rhombohedral Zr$_2$Ti$_5$C$_3$N$_4$ (#160) by SCAN (remark: doubtful: it includes the strain energy of another functional's geometry) → enthalpy of formation -1.54 eV atom⁻¹
tetragonal LaCoPtSi$_2$ (#129), magnetic ordering: ferromagnetic by DFT (PBEsol) → enthalpy of formation -0.96 eV atom⁻¹
tetragonal Hf$_2$CrNi (#123) by DFT (r2SCAN) → enthalpy of formation -0.13 eV atom⁻¹
tetragonal MoCo$_4$Al$_5$ (#123) by RPA@PBEsol (remark: doubtful: it includes the strain energy of another functional's geometry) → enthalpy of formation -0.40 eV atom⁻¹
rhombohedral Sc$_2$SbSe (#166) by GAM → enthalpy of formation -0.70 eV atom⁻¹
cubic Pb$_2$AlNbO$_6$ (#225) by BEEF-vdW → enthalpy of formation -2.22 eV atom⁻¹
monoclinic B$_4$NP$_2$As (#6) by DFT (r2SCAN) → enthalpy of formation -0.23 eV atom⁻¹
Sr3MoS6 (C2/m) by DFT (r2SCAN) → enthalpy of formation -1.47 eV atom⁻¹
hexagonal V$_2$Rh$_2$GaAl (#187) by DFT (r2SCAN) → enthalpy of formation -0.57 eV atom⁻¹
orthorhombic CoCd$_2$ (#70) by PET-OMat-S (machine-learned potential) → enthalpy of formation 0.17 eV atom⁻¹
triclinic C$_6$H$_{14}$N$_4$O$_4$Te$_2$ (#2) by SOGGA11 (remark: doubtful: it includes the strain energy of another functional's geometry) → enthalpy of formation -0.22 eV atom⁻¹
orthorhombic HfTa$_2$VO$_8$ (#21) by DFT (PBEsol) → enthalpy of formation -2.89 eV atom⁻¹
hexagonal PuAu$_5$ (#191) by SCAN+rVV10 → enthalpy of formation -0.33 eV atom⁻¹
orthorhombic Sc$_2$ZrNiCu$_2$Ga$_3$ (#44) by DFT (PBEsol) → enthalpy of formation -0.58 eV atom⁻¹
monoclinic LiIn$_2$Te$_3$I (#8) by DFT (PBEsol) → enthalpy of formation -0.54 eV atom⁻¹
hexagonal SrHgAs (#187) by DFT (PBEsol) → enthalpy of formation -0.62 eV atom⁻¹
hexagonal Nb$_3$GaC$_2$ (#194) by OFR2 (remark: doubtful: it includes the strain energy of another functional's geometry) → enthalpy of formation -0.67 eV atom⁻¹
Ga4AsBi3 (P-43m) by DFT-LDA → enthalpy of formation -0.03 eV atom⁻¹
SrAu2GaAl (I-4m2) by BLYP (remark: doubtful: it includes the strain energy of another functional's geometry) → enthalpy of formation -0.67 eV atom⁻¹
monoclinic HfMo$_2$TiO$_8$ (#10) by SCAN (remark: doubtful: it includes the strain energy of another functional's geometry) → enthalpy of formation -2.81 eV atom⁻¹
monoclinic NaZrPO$_5$ (#15) by MACE-MPA-0 (machine-learned potential) → enthalpy of formation -2.85 eV atom⁻¹
Ru2Te (P63/mmc) by DFT-LDA (remark: doubtful: it includes the strain energy of another functional's geometry) → enthalpy of formation 0.40 eV atom⁻¹
hexagonal TaMoSi (#189) by DFT (PBEsol) → enthalpy of formation -0.58 eV atom⁻¹
tetragonal CrCo$_5$ (#123) by DFT (PBEsol) → enthalpy of formation 0.05 eV atom⁻¹